Calculated properties

1. R-phase bismuth ferrite, neutral interstitial O, 30-atom cell: r2SCAN net spin moment of the cell 0.000 μB, largest spin moment on one atom 3.958 μB
2. titanium orthosilicate (space group No. 26): HSE06 theoretical smallest direct gap 5.468 eV